Calculated properties

Formula	Functional	Remark	E_a from the adsorbed reactant [eV]
reaction Cu(C2H5)* → Cu* + C2H5* on Al/Cu-terminated θ-CuAl2(101)	optB88-vdW//rev-vdW-DF2	the same calculation in rev-vdW-DF2 missed its lab check; the top lies below the separated reactants or products	-0.01